First-principles data

r²SCAN gives MnFe2CoNi12 intermetallic (space group R-3m) a DOS within ~0.4 eV of EF of 0.680 states/eV per atom, a degree of spin polarisation around EF of -55.72 % and a largest atomic spin magnetic moment of 3.546 μ_B.